Relaxed structures from a DFT study of the solute Sn on the (111) surface of Rh (Fm-3m); unreconstructed, with the B step (close-packed, with a triangular microfacet), on the vicinal (332) surface with terraces 12.3 Å wide, one Sn per 8.0 Å of step

They can include metastable forms, forms that only their symmetry keeps from distorting, and reference structures, such as a clean host or a free molecule. Many lattices were held, and may come from another functional.

A slab (80 Rh and 1 Sn atoms), relaxed in PBEsol with the first 39 atoms held:
81
Lattice="8.0059 0 0 0 12.5169 0 0 0 24.5" pbc="T T F"
Rh 1.334 7.965 5.52
Rh 4.003 7.965 5.52
Rh 6.672 7.965 5.52
Rh 0 10.241 5.922
Rh 2.669 10.241 5.922
Rh 5.337 10.241 5.922
Rh 1.334 0 6.325
Rh 4.003 0 6.325
Rh 6.672 0 6.325
Rh 0 2.276 6.727
Rh 2.669 2.276 6.727
Rh 5.337 2.276 6.727
Rh 1.334 4.552 7.129
Rh 4.003 4.552 7.129
Rh 6.672 4.552 7.129
Rh 0 6.827 7.532
Rh 2.669 6.827 7.532
Rh 5.337 6.827 7.532
Rh 1.334 9.103 7.934
Rh 4.003 9.103 7.934
Rh 6.672 9.103 7.934
Rh 0 11.379 8.336
Rh 2.669 11.379 8.336
Rh 5.337 11.379 8.336
Rh 1.334 1.138 8.738
Rh 4.003 1.138 8.738
Rh 6.672 1.138 8.738
Rh 0 3.414 9.141
Rh 2.669 3.414 9.141
Rh 5.337 3.414 9.141
Rh 1.334 5.69 9.543
Rh 4.003 5.69 9.543
Rh 6.672 5.69 9.543
Rh 0 7.965 9.945
Rh 2.669 7.965 9.945
Rh 5.337 7.965 9.945
Rh 1.334 10.241 10.348
Rh 4.003 10.241 10.348
Rh 6.672 10.241 10.348
Rh 2.676 0.003 10.722
Rh 5.33 0.003 10.722
Rh 0 12.511 10.738
Rh 1.335 2.269 11.145
Rh 4.003 2.276 11.144
Rh 6.671 2.269 11.145
Rh 2.665 4.525 11.544
Rh 5.341 4.525 11.544
Rh 0 4.532 11.555
Rh 1.334 6.792 11.952
Rh 4.003 6.789 11.954
Rh 6.672 6.792 11.952
Rh 0 9.085 12.346
Rh 2.664 9.087 12.353
Rh 5.342 9.087 12.353
Rh 4.003 11.372 12.738
Rh 1.326 11.355 12.757
Rh 6.68 11.355 12.757
Rh 0 1.105 13.13
Rh 2.675 1.109 13.121
Rh 5.331 1.109 13.121
Rh 1.334 3.396 13.535
Rh 4.003 3.417 13.534
Rh 6.671 3.396 13.535
Rh 0 5.721 14.003
Rh 2.671 5.702 13.995
Rh 5.335 5.702 13.995
Rh 1.36 7.931 14.331
Rh 6.646 7.931 14.331
Rh 4.003 7.96 14.337
Rh 2.708 10.225 14.726
Rh 5.298 10.225 14.726
Rh 4.003 0.002 15.107
Rh 1.352 0.053 15.131
Rh 6.654 0.053 15.131
Sn 0 10.184 15.083
Rh 0 2.26 15.508
Rh 2.67 2.26 15.502
Rh 5.336 2.26 15.502
Rh 1.332 4.474 15.853
Rh 4.003 4.452 15.865
Rh 6.673 4.474 15.853

A slab (80 Rh and 1 Sn atoms), relaxed in PBEsol with the first 39 atoms held:
81
Lattice="8.0059 0 0 0 12.5169 0 0 0 24.5" pbc="T T F"
Rh 1.334 7.965 5.52
Rh 4.003 7.965 5.52
Rh 6.672 7.965 5.52
Rh 0 10.241 5.922
Rh 2.669 10.241 5.922
Rh 5.337 10.241 5.922
Rh 1.334 0 6.325
Rh 4.003 0 6.325
Rh 6.672 0 6.325
Rh 0 2.276 6.727
Rh 2.669 2.276 6.727
Rh 5.337 2.276 6.727
Rh 1.334 4.552 7.129
Rh 4.003 4.552 7.129
Rh 6.672 4.552 7.129
Rh 0 6.827 7.532
Rh 2.669 6.827 7.532
Rh 5.337 6.827 7.532
Rh 1.334 9.103 7.934
Rh 4.003 9.103 7.934
Rh 6.672 9.103 7.934
Rh 0 11.379 8.336
Rh 2.669 11.379 8.336
Rh 5.337 11.379 8.336
Rh 1.334 1.138 8.738
Rh 4.003 1.138 8.738
Rh 6.672 1.138 8.738
Rh 0 3.414 9.141
Rh 2.669 3.414 9.141
Rh 5.337 3.414 9.141
Rh 1.334 5.69 9.543
Rh 4.003 5.69 9.543
Rh 6.672 5.69 9.543
Rh 0 7.965 9.945
Rh 2.669 7.965 9.945
Rh 5.337 7.965 9.945
Rh 1.334 10.241 10.348
Rh 4.003 10.241 10.348
Rh 6.672 10.241 10.348
Rh 0 0 10.732
Rh 2.667 12.511 10.728
Rh 5.339 12.511 10.728
Rh 1.335 2.273 11.149
Rh 4.003 2.271 11.145
Rh 6.671 2.273 11.149
Rh 0 4.529 11.568
Rh 2.666 4.533 11.565
Rh 5.34 4.533 11.565
Rh 1.344 6.799 11.957
Rh 4.003 6.792 11.969
Rh 6.661 6.799 11.957
Rh 0 9.079 12.344
Rh 2.679 9.092 12.336
Rh 5.327 9.092 12.336
Rh 1.333 11.365 12.739
Rh 4.003 11.378 12.733
Rh 6.673 11.365 12.739
Rh 0 1.107 13.125
Rh 2.671 1.104 13.122
Rh 5.335 1.104 13.122
Rh 4.003 3.386 13.544
Rh 1.344 3.385 13.561
Rh 6.662 3.385 13.561
Rh 2.711 5.712 14.037
Rh 5.295 5.712 14.037
Sn 0 5.779 14.22
Rh 4.003 7.992 14.33
Rh 1.365 8.062 14.343
Rh 6.641 8.062 14.343
Rh 0 10.249 14.717
Rh 2.676 10.262 14.716
Rh 5.33 10.262 14.716
Rh 1.335 12.512 15.107
Rh 4.003 12.493 15.11
Rh 6.671 12.512 15.107
Rh 0 2.221 15.517
Rh 2.677 2.198 15.504
Rh 5.329 2.198 15.504
Rh 4.003 4.423 15.875
Rh 1.373 4.361 15.976
Rh 6.633 4.361 15.976

A slab (80 Rh and 1 Sn atoms), relaxed in PBEsol with the first 39 atoms held:
81
Lattice="8.0059 0 0 0 12.5169 0 0 0 24.5" pbc="T T F"
Rh 1.334 7.965 5.52
Rh 4.003 7.965 5.52
Rh 6.672 7.965 5.52
Rh 0 10.241 5.922
Rh 2.669 10.241 5.922
Rh 5.337 10.241 5.922
Rh 1.334 0 6.325
Rh 4.003 0 6.325
Rh 6.672 0 6.325
Rh 0 2.276 6.727
Rh 2.669 2.276 6.727
Rh 5.337 2.276 6.727
Rh 1.334 4.552 7.129
Rh 4.003 4.552 7.129
Rh 6.672 4.552 7.129
Rh 0 6.827 7.532
Rh 2.669 6.827 7.532
Rh 5.337 6.827 7.532
Rh 1.334 9.103 7.934
Rh 4.003 9.103 7.934
Rh 6.672 9.103 7.934
Rh 0 11.379 8.336
Rh 2.669 11.379 8.336
Rh 5.337 11.379 8.336
Rh 1.334 1.138 8.738
Rh 4.003 1.138 8.738
Rh 6.672 1.138 8.738
Rh 0 3.414 9.141
Rh 2.669 3.414 9.141
Rh 5.337 3.414 9.141
Rh 1.334 5.69 9.543
Rh 4.003 5.69 9.543
Rh 6.672 5.69 9.543
Rh 0 7.965 9.945
Rh 2.669 7.965 9.945
Rh 5.337 7.965 9.945
Rh 1.334 10.241 10.348
Rh 4.003 10.241 10.348
Rh 6.672 10.241 10.348
Rh 2.672 12.507 10.734
Rh 5.337 12.511 10.733
Rh 8.003 12.507 10.734
Rh 1.334 2.253 11.117
Rh 4.002 2.269 11.146
Rh 6.673 2.269 11.146
Rh -0.001 4.524 11.555
Rh 2.669 4.524 11.555
Rh 5.337 4.533 11.555
Rh 4.008 6.798 11.945
Rh 6.666 6.798 11.945
Rh 1.334 6.791 11.958
Rh -0.001 9.084 12.345
Rh 2.669 9.084 12.345
Rh 5.337 9.083 12.348
Rh 4 11.36 12.738
Rh 6.674 11.36 12.738
Rh 1.334 11.371 12.752
Rh 0.003 1.119 13.128
Rh 2.666 1.119 13.128
Rh 5.337 1.111 13.126
Rh 1.334 3.403 13.538
Rh 3.999 3.403 13.545
Rh 6.675 3.403 13.545
Rh 2.671 5.709 13.984
Rh 5.337 5.728 14.005
Rh 8.004 5.709 13.984
Rh 1.334 7.978 14.319
Rh 4.006 7.975 14.332
Rh 6.668 7.975 14.332
Rh 0 10.228 14.711
Rh 2.669 10.228 14.711
Rh 5.337 10.255 14.713
Rh 1.334 0.011 15.115
Rh 4.007 12.497 15.106
Rh 6.667 12.497 15.106
Rh 2.69 2.217 15.501
Rh 5.337 2.24 15.514
Rh 7.984 2.217 15.501
Rh 4.037 4.467 15.886
Rh 6.637 4.467 15.886
Sn 1.334 4.552 16.122

A slab (81 Rh and 1 Sn atoms), relaxed in PBEsol with the first 39 atoms held:
82
Lattice="8.0059 0 0 0 12.5169 0 0 0 24.5" pbc="T T F"
Rh 1.334 7.965 5.52
Rh 4.003 7.965 5.52
Rh 6.672 7.965 5.52
Rh 0 10.241 5.922
Rh 2.669 10.241 5.922
Rh 5.337 10.241 5.922
Rh 1.334 0 6.325
Rh 4.003 0 6.325
Rh 6.672 0 6.325
Rh 0 2.276 6.727
Rh 2.669 2.276 6.727
Rh 5.337 2.276 6.727
Rh 1.334 4.552 7.129
Rh 4.003 4.552 7.129
Rh 6.672 4.552 7.129
Rh 0 6.827 7.532
Rh 2.669 6.827 7.532
Rh 5.337 6.827 7.532
Rh 1.334 9.103 7.934
Rh 4.003 9.103 7.934
Rh 6.672 9.103 7.934
Rh 0 11.379 8.336
Rh 2.669 11.379 8.336
Rh 5.337 11.379 8.336
Rh 1.334 1.138 8.738
Rh 4.003 1.138 8.738
Rh 6.672 1.138 8.738
Rh 0 3.414 9.141
Rh 2.669 3.414 9.141
Rh 5.337 3.414 9.141
Rh 1.334 5.69 9.543
Rh 4.003 5.69 9.543
Rh 6.672 5.69 9.543
Rh 0 7.965 9.945
Rh 2.669 7.965 9.945
Rh 5.337 7.965 9.945
Rh 1.334 10.241 10.348
Rh 4.003 10.241 10.348
Rh 6.672 10.241 10.348
Rh 2.669 12.508 10.735
Rh 5.338 12.507 10.736
Rh 8.005 12.507 10.736
Rh 1.332 2.264 11.141
Rh 4.005 2.264 11.141
Rh 6.672 2.269 11.146
Rh 2.669 4.513 11.526
Rh 0 4.53 11.557
Rh 5.337 4.53 11.557
Rh 1.333 6.793 11.964
Rh 4.004 6.793 11.964
Rh 6.672 6.793 11.954
Rh 5.338 9.086 12.336
Rh 8.005 9.086 12.336
Rh 2.669 9.08 12.355
Rh 1.338 11.363 12.755
Rh 3.999 11.363 12.755
Rh 6.672 11.355 12.752
Rh 0 1.113 13.128
Rh 2.669 1.121 13.129
Rh 5.337 1.113 13.128
Rh 1.333 3.405 13.54
Rh 4.005 3.405 13.54
Rh 6.672 3.397 13.541
Rh 2.669 5.679 13.949
Rh 5.354 5.723 14.017
Rh 7.989 5.723 14.017
Rh 6.672 7.983 14.322
Rh 1.32 7.99 14.372
Rh 4.017 7.99 14.372
Rh 5.339 10.243 14.715
Rh 8.004 10.243 14.715
Rh 2.669 10.252 14.73
Rh 1.335 0.011 15.115
Rh 4.002 0.011 15.115
Rh 6.672 12.515 15.114
Rh 5.343 2.238 15.507
Rh 8 2.238 15.507
Rh 2.669 2.26 15.51
Rh 1.317 4.467 15.894
Rh 4.02 4.467 15.894
Rh 6.672 4.453 15.865
Sn 2.669 6.793 16.39

A slab (81 Rh and 1 Sn atoms), relaxed in PBEsol with the first 39 atoms held:
82
Lattice="8.0059 0 0 0 12.5169 0 0 0 24.5" pbc="T T F"
Rh 1.334 7.965 5.52
Rh 4.003 7.965 5.52
Rh 6.672 7.965 5.52
Rh 0 10.241 5.922
Rh 2.669 10.241 5.922
Rh 5.337 10.241 5.922
Rh 1.334 0 6.325
Rh 4.003 0 6.325
Rh 6.672 0 6.325
Rh 0 2.276 6.727
Rh 2.669 2.276 6.727
Rh 5.337 2.276 6.727
Rh 1.334 4.552 7.129
Rh 4.003 4.552 7.129
Rh 6.672 4.552 7.129
Rh 0 6.827 7.532
Rh 2.669 6.827 7.532
Rh 5.337 6.827 7.532
Rh 1.334 9.103 7.934
Rh 4.003 9.103 7.934
Rh 6.672 9.103 7.934
Rh 0 11.379 8.336
Rh 2.669 11.379 8.336
Rh 5.337 11.379 8.336
Rh 1.334 1.138 8.738
Rh 4.003 1.138 8.738
Rh 6.672 1.138 8.738
Rh 0 3.414 9.141
Rh 2.669 3.414 9.141
Rh 5.337 3.414 9.141
Rh 1.334 5.69 9.543
Rh 4.003 5.69 9.543
Rh 6.672 5.69 9.543
Rh 0 7.965 9.945
Rh 2.669 7.965 9.945
Rh 5.337 7.965 9.945
Rh 1.334 10.241 10.348
Rh 4.003 10.241 10.348
Rh 6.672 10.241 10.348
Rh 5.337 0 10.727
Rh 2.67 12.511 10.735
Rh 8.004 12.511 10.735
Rh 1.334 2.27 11.146
Rh 4.007 2.272 11.143
Rh 6.668 2.272 11.143
Rh 0 4.528 11.552
Rh 2.669 4.528 11.552
Rh 5.337 4.529 11.552
Rh 1.334 6.792 11.963
Rh 4.004 6.789 11.958
Rh 6.671 6.789 11.958
Rh 0.009 9.081 12.345
Rh 2.66 9.081 12.345
Rh 5.337 9.087 12.345
Rh 4.001 11.369 12.748
Rh 6.674 11.369 12.748
Rh 1.334 11.36 12.762
Rh 2.671 1.104 13.125
Rh 5.337 1.11 13.131
Rh 8.004 1.104 13.125
Rh 1.334 3.396 13.535
Rh 4.003 3.399 13.538
Rh 6.672 3.399 13.538
Rh 2.671 5.712 14.009
Rh 5.337 5.713 14.007
Rh 8.004 5.712 14.009
Rh 1.334 7.961 14.334
Rh 4.005 7.958 14.327
Rh 6.67 7.958 14.327
Rh 2.726 10.201 14.741
Rh 5.337 10.23 14.717
Rh 7.949 10.201 14.741
Rh 4.009 0.007 15.118
Rh 6.665 0.007 15.118
Rh 1.334 0.051 15.155
Rh 2.675 2.256 15.504
Rh 5.337 2.254 15.504
Rh 7.999 2.256 15.504
Rh 1.334 4.465 15.858
Rh 4.004 4.465 15.862
Rh 6.671 4.465 15.862
Sn 1.334 10.628 16.928

A slab (81 Rh and 1 Sn atoms), relaxed in PBEsol with the first 39 atoms held:
82
Lattice="8.0059 0 0 0 12.5169 0 0 0 24.5" pbc="T T F"
Rh 1.334 7.965 5.52
Rh 4.003 7.965 5.52
Rh 6.672 7.965 5.52
Rh 0 10.241 5.922
Rh 2.669 10.241 5.922
Rh 5.337 10.241 5.922
Rh 1.334 0 6.325
Rh 4.003 0 6.325
Rh 6.672 0 6.325
Rh 0 2.276 6.727
Rh 2.669 2.276 6.727
Rh 5.337 2.276 6.727
Rh 1.334 4.552 7.129
Rh 4.003 4.552 7.129
Rh 6.672 4.552 7.129
Rh 0 6.827 7.532
Rh 2.669 6.827 7.532
Rh 5.337 6.827 7.532
Rh 1.334 9.103 7.934
Rh 4.003 9.103 7.934
Rh 6.672 9.103 7.934
Rh 0 11.379 8.336
Rh 2.669 11.379 8.336
Rh 5.337 11.379 8.336
Rh 1.334 1.138 8.738
Rh 4.003 1.138 8.738
Rh 6.672 1.138 8.738
Rh 0 3.414 9.141
Rh 2.669 3.414 9.141
Rh 5.337 3.414 9.141
Rh 1.334 5.69 9.543
Rh 4.003 5.69 9.543
Rh 6.672 5.69 9.543
Rh 0 7.965 9.945
Rh 2.669 7.965 9.945
Rh 5.337 7.965 9.945
Rh 1.334 10.241 10.348
Rh 4.003 10.241 10.348
Rh 6.672 10.241 10.348
Rh 0 12.509 10.745
Rh 2.673 12.512 10.731
Rh 5.333 12.512 10.731
Rh 1.336 2.274 11.143
Rh 4.003 2.278 11.133
Rh 6.67 2.274 11.143
Rh 0 4.53 11.553
Rh 2.667 4.529 11.553
Rh 5.339 4.529 11.553
Rh 1.336 6.79 11.96
Rh 4.003 6.788 11.957
Rh 6.67 6.79 11.96
Rh 0 9.078 12.326
Rh 2.666 9.088 12.349
Rh 5.34 9.088 12.349
Rh 1.332 11.368 12.761
Rh 4.003 11.364 12.756
Rh 6.674 11.368 12.761
Rh 0 1.102 13.135
Rh 2.676 1.12 13.109
Rh 5.33 1.12 13.109
Rh 1.332 3.392 13.539
Rh 4.003 3.4 13.538
Rh 6.674 3.392 13.539
Rh 0 5.714 14.011
Rh 2.669 5.716 14.009
Rh 5.337 5.716 14.009
Rh 1.334 7.968 14.325
Rh 4.003 7.965 14.325
Rh 6.672 7.968 14.325
Rh 0 10.203 14.742
Rh 2.68 10.222 14.725
Rh 5.326 10.222 14.725
Rh 4.003 0.005 15.106
Rh 1.359 0.007 15.155
Rh 6.647 0.007 15.155
Rh 0 2.261 15.52
Rh 2.67 2.251 15.499
Rh 5.336 2.251 15.499
Rh 1.338 4.463 15.86
Rh 4.003 4.463 15.861
Rh 6.668 4.463 15.86
Sn 0 11.384 17.1
